Within PBEsol, with independent particles, Pd4Cu (space group I4/mmm, tetragonal) (gap: HSE06, wavelength: 365, period: 100, width: 30, height: 150) is found to have a n_film(365 nm) of 1.44 and a 365 nm k value of the film of 2.85.

Ti4CrTe2 (space group I4/mcm, tetragonal) (gap: HSE06, wavelength: 365, period: 100, width: 30, height: 150) was studied in r2SCAN, with independent particles, where its n_film(365 nm) equals 2.87 and its 365 nm k value of the film equals 2.54.